compound, space group, case, method, result
TaSi2N4 (0001) surface, #194, -, r2SCAN, ionisation energy 5.7 eV
BeZn2Se2Br2, #115, -, "a calculation of effective masses (r2SCAN on HSE06's structure, without spin-orbit coupling)", "energy separation between the CBM and the opposite-spin conduction band edge 0.00 eV; energy of the next band above the CBM at the same k-point, relative to the CBM 0.26 eV; smallest energy separation to the next band among states near the valence band maximum 0.00 eV; m_h* along the lightest direction 1.07 m0; magnitude of the exchange splitting of the valence band edge 0.00 eV; energy separation between the highest and second-highest valence bands at the VBM k-point 0.00 eV"
WVNbZrO10, #3, carriers: holes, "HSE06 with spin-orbit coupling where it matters, averaged at 300 K, over all directions", direction-averaged hole mass from HSE06 0.77 m0
TiBeCu2Se4, #111, temperature: 300, r2SCAN, "largest principal value of the r2SCAN BTE lattice thermal conductivity tensor at 300 K 7.13 W/mK; direction-averaged phonon thermal conductivity of the isotopically pure crystal at 300 K from the Boltzmann transport equation with r2SCAN 6.15 W/mK; four-phonon scattering fraction for heat-carrying modes at 300 K from the Boltzmann transport equation with r2SCAN 10.3 %; mean free path above which phonons carry half of the heat at 300 K (Boltzmann transport, r²SCAN) 73.8 nm; lattice thermal conductivity κ_a at 300 K from r2SCAN BTE calculations 5.42 W/mK; b-axis lattice thermal conductivity at 300 K from the Boltzmann transport equation with r2SCAN 5.42 W/mK"
HgSb2S4, C2/m, carriers: electrons, HSE06, "minimum eigenvalue of the electron effective mass tensor at the HSE06 level 0.30 m0; HSE06 conduction-band effective mass in the heavy-mass direction 0.83 m0; m*_DOS,e (HSE06) 0.42 m0; assured m*_DOS,e (HSE06) 0.42 m0; electron complexity factor (HSE06) 1.1; assured N_v*K* for electrons (HSE06) 1.1"
MoKOCl5, #12, -, rev-vdW-DF2, total magnetic moment per atom 0.0 Bohr magnetons per atom
PbPoO3, #9, -, r2SCAN+rVV10, E_f -1.2 eV per atom
NiNb2 (1 1 1) surface, #140, no spin, r2SCAN, surface energy γ 2.6 J m-2
HfZnO3, #167, -, r2SCAN+rVV10, total magnetic moment per atom 0.0 Bohr magnetons per atom
CdBe3Te4, I-42m, -, r2SCAN, shear modulus G 31 GPa; elastic modulus (E) 78 GPa
TlYHgTe3, Cmcm, -, HSE06, theoretical smallest direct gap 1.81 eV; theoretical SOC-corrected band gap 1.31 eV
δ-AlLiO2, -, -, r2SCAN, shear modulus G 142 GPa; elastic modulus (E) 335 GPa